Q: What does HSE give for cubic GeC$_2$N$_4$ (No. 224) (on the lattice of SiC2N4)?
A: The computed smallest valence-to-conduction band gap at the same k-point is 5.641 eV.

Task: estimate the TPSS result for cubic K$_2$NaIrH$_6$ (No. 225) (-0.8% biaxial strain in the (110) plane).
Answer: computed smallest valence-to-conduction band gap at the same k-point 2.789 eV

Task: estimate the LDA result for Ga2S2Se (Imm2).
Answer: computed smallest valence-to-conduction band gap at the same k-point 0.633 eV

Task: estimate the GGA-PBEsol result for CdBeSSe (Pmn21) (+2.4% biaxial strain in the (001) plane, other dimensions held).
Answer: computed smallest valence-to-conduction band gap at the same k-point 1.830 eV

Task: estimate the HISS result for Mg4SSeTe2 (R3m).
Answer: computed smallest valence-to-conduction band gap at the same k-point 2.789 eV

Q: What does HSE give for monoclinic CaSe$_3$ (No. 7)?
A: The computed smallest valence-to-conduction band gap at the same k-point is 1.238 eV and the reciprocal of the direction-averaged inverse hole effective mass is 0.425 m_0.

Task: estimate the r2SCAN-L result for rhombohedral LiMgSeI (No. 160).
Answer: computed smallest valence-to-conduction band gap at the same k-point 3.476 eV

Q: What does rVV10 give for NaCdPO4 (I-4)?
A: The computed smallest valence-to-conduction band gap at the same k-point is 3.451 eV.

Task: estimate the M11-L result for rhombohedral NaAgCl$_6$ (No. 148).
Answer: computed smallest valence-to-conduction band gap at the same k-point 0.278 eV

Q: What does TASK give for CdZnGa4O8 (R3m)?
A: The computed smallest valence-to-conduction band gap at the same k-point is 2.393 eV.

Task: estimate the HSE result for NaAg2InCl6 (R3) (-1.5% biaxial strain in the (0001) plane).
Answer: computed smallest valence-to-conduction band gap at the same k-point 3.343 eV

Task: estimate the HSE result for tetragonal LaLuCu$_2$O$_2$Se$_2$ (No. 99).
Answer: computed smallest valence-to-conduction band gap at the same k-point 2.067 eV

Q: What does r2SCAN+D3(BJ) give for monoclinic La$_4$Se$_3$SAt$_4$ (No. 8)?
A: The computed smallest valence-to-conduction band gap at the same k-point is 2.735 eV.

Q: What does LDA give for trigonal HfSn$_4$S$_6$Se$_4$ (No. 156) (-0.75% biaxial strain in the (0001) plane)?
A: The computed smallest valence-to-conduction band gap at the same k-point is 0.894 eV.

Q: What does GGA-PBEsol give for monoclinic NaLi$_3$Be$_2$S$_4$ (No. 8) (at 2 GPa)?
A: The computed smallest valence-to-conduction band gap at the same k-point is 4.034 eV.

Q: What does MVS give for orthorhombic Pb$_3$Sn$_2$Se$_5$ (No. 71)?
A: The computed smallest valence-to-conduction band gap at the same k-point is 0.158 eV.